Calculated properties

[DFT-HSE06] ordered VSe1.5Te0.5, sheet, -2.4% equibiaxial in-plane strain (remark: doubtful: the run may have ended in a false, metastable or unconverged electronic or spin state): calculated band gap = 0.00 eV
[GW (G0W0@LDA)] rhombohedral potassium niobate: calculated band gap = 3.99 eV